Simulation summary

| crystal | symmetry | measured | functional | remark | formation energy [eV per atom] |
|---|---|---|---|---|---|
| BaAl2SnO6 | R-3 | - | DFT (PBEsol) | - | -2.65 |
| Tl2In3Cl2Br3 | Cm | - | optB88-vdW | - | -1.09 |
| tetragonal PbHgAg2Te4 | No. 121 | - | SevenNet-l3i5 (machine-learned potential) | - | -0.13 |
| cubic SnRhRuTi | No. 216 | - | DFT-LDA | - | -0.59 |
| CsRbCdZrO4 | I-4 | - | DFT (PBEsol) | - | -2.07 |
| monoclinic In2CdGeSbAs3 | No. 8 | - | DFT (PBEsol) | - | -0.08 |
| tetragonal HgCN2 | No. 122 | HgCN2 (phase not stated): formation enthalpy = 276 kJ/mol, or 0.715 eV/atom (298 K) | PET-OMat-S (machine-learned potential) | - | 0.40 |
| monoclinic Ga2Zn3Pd3Ba3Si | No. 8 | - | PET-OMAD-S (machine-learned potential) | - | -0.49 |
| trigonal Ta2Si3C5 | No. 156 | - | DFT (PBEsol) | - | 0.04 |
| rhombohedral AlGa2InP4 | No. 160 | - | MS2 | doubtful: it includes the strain energy of another functional's geometry | -0.43 |
| orthorhombic Pt2Sc2Mg | No. 71 | - | r2SCAN meta-GGA | - | -1.08 |
| cubic Ir6MoV | No. 225 | - | r2SCAN-L | doubtful: it includes the strain energy of another functional's geometry | -0.38 |